## (100)-oriented Co2Ru surface (space group C2/m, no. 12), 9.0 Å thick layer
DFT-PBEsol results
mean NN distance: 2.418 angstrom
vertical distance between the film's topmost and bottommost nuclei: 7.604 angstrom
shortest interatomic contact: 2.370 angstrom

## BaClBr (space group P4/nmm), (100) surface, 4.9 Å film
DFT-PBE results
mean NN distance: 3.124 angstrom
vertical distance between the film's topmost and bottommost nuclei: 3.252 angstrom
shortest interatomic contact: 3.071 angstrom